DFT results

- interstitial Ir impurity in hydrogenated silicon carbonitride dielectric (amorphous SiCN:H, [H] = 39 at.%), charge: +1, configurational average over supercells: r2SCAN (remark: not checked against measurements; the glass is a bond-switching model; a lower path may be missing) barrier to migrate 10 Å from its lowest site 3.56 eV
- an extra Co atom in amorphous TiSi2O6, charge 0, mean over cells: DD-PBE0 on r²SCAN geometries (remark: not checked against measurements; a learned potential made the glass; charge or spin leaves the guest in some cells) barrier to migrate 10 Å from its lowest site 0.14 eV
- added Ir atom in a-SiN:H (H content 20 at.%), charge: +1, configurational average over supercells: r2SCAN (remark: not checked against measurements; the glass is a bond-switching model; a lower path may be missing) barrier to migrate 10 Å from its lowest site 4.25 eV
- added cobalt atom in amorphous silicon oxycarbide with 9% C and no H, charge: 0, configurational average over supercells: HSE06 on r²SCAN geometries (remark: not checked against measurements; the glass is a bond-switching model; an electronic state is unsure) barrier to migrate 10 Å from its lowest site 2.41 eV
- Zn interstitial in a-La₂Si₂O₇, charge: +2, configurational average over supercells: PBEsol on r²SCAN geometries (remark: not checked against measurements; a learned potential made the glass; a lower path may be missing) barrier to migrate 10 Å from its lowest site 2.34 eV
- extra platinum atom in fluorosilicate glass (SiOF) with F content of 7%, charge: 0, configurational average over supercells: r²SCAN+rVV10 on r²SCAN geometries (remark: not checked against measurements; the glass is a bond-switching model) barrier to migrate 10 Å from its lowest site 1.36 eV
- Ti interstitial in a-AlN, charge: +1, configurational average over supercells: DD-PBE0 on r²SCAN geometries (remark: not checked against measurements; a learned potential made the glass; charge or spin leaves the guest in some cells; an electronic state is unsure; a lower path may be missing) barrier to migrate 10 Å from its lowest site 3.68 eV
- excess La atom dissolved in porous OSG (SiCOH) at two methyl groups per three Si, charge: +1, configurational average over supercells: HSE06 on r²SCAN geometries (remark: not checked against measurements; the glass is a bond-switching model; a lower path may be missing; a saddle is unconfirmed) barrier to migrate 10 Å from its lowest site 3.16 eV
- extra Y atom in OSG (SiCOH) with a CH3:Si ratio of 1:3, charge: +1, configurational average over supercells: PBEsol on r²SCAN geometries (remark: not checked against measurements; the glass is a bond-switching model; a lower path may be missing; a saddle is unconfirmed) barrier to migrate 10 Å from its lowest site 3.27 eV
- an extra La atom in amorphous SiO2 of ordinary density, built by bond switching, charge +1, mean over cells: PBEsol on r²SCAN geometries (remark: not checked against measurements; the glass is a bond-switching model; a lower path may be missing) barrier to migrate 10 Å from its lowest site 2.29 eV
- Ni interstitial in a-TiSi₂O₆, charge: +2, configurational average over supercells: r²SCAN+rVV10 on r²SCAN geometries (remark: not checked against measurements; a learned potential made the glass) barrier to migrate 10 Å from its lowest site 1.58 eV
- Co interstitial in a-Na₂Si₂O₅, charge: 0, configurational average over supercells: r2SCAN (remark: not checked against measurements; a learned potential made the glass; an electronic state is unsure; a lower path may be missing) barrier to migrate 10 Å from its lowest site 1.86 eV
- Li interstitial in a-HfSiO₄, charge: +1, configurational average over supercells: HSE06 on r²SCAN geometries (remark: not checked against measurements; a learned potential made the glass) barrier to migrate 10 Å from its lowest site 0.99 eV
- Co interstitial in a-Nb₂O₅, charge: 0, configurational average over supercells: PBEsol on r²SCAN geometries (remark: not checked against measurements; a learned potential made the glass; charge or spin leaves the guest in some cells; an electronic state is unsure) barrier to migrate 10 Å from its lowest site 1.39 eV
- one extra Y atom in amorphous SiC:H containing 42% H, charge: +1, configurational average over supercells: HSE06 on r²SCAN geometries (remark: not checked against measurements; the glass is a bond-switching model; a lower path may be missing) barrier to migrate 10 Å from its lowest site 3.12 eV
- Ru interstitial in a-Y₂O₃, charge: 0, configurational average over supercells: DD-PBE0 on r²SCAN geometries (remark: not checked against measurements; a learned potential made the glass; an electronic state is unsure; a lower path may be missing) barrier to migrate 10 Å from its lowest site 2.86 eV
- one extra Sn atom in amorphous SiC:H containing 42% H, charge: 0, configurational average over supercells: DD-PBE0 on r²SCAN geometries (remark: not checked against measurements; the glass is a bond-switching model; a lower path may be missing) barrier to migrate 10 Å from its lowest site 2.84 eV
- In interstitial in a-La₂Si₂O₇, charge: +1, configurational average over supercells: r2SCAN (remark: not checked against measurements; a learned potential made the glass; a lower path may be missing) barrier to migrate 10 Å from its lowest site 2.59 eV
- an extra Mn atom in fluorosilicate glass (SiOF) with 7% F, charge +1, mean over cells: r2SCAN (remark: not checked against measurements; the glass is a bond-switching model) barrier to migrate 10 Å from its lowest site 0.78 eV
- Ir interstitial in a-Ta₃N₅, charge: +2, configurational average over supercells: DD-PBE0 on r²SCAN geometries (remark: not checked against measurements; a learned potential made the glass; a lower path may be missing; charge or spin leaves the guest in some cells) barrier to migrate 10 Å from its lowest site 2.54 eV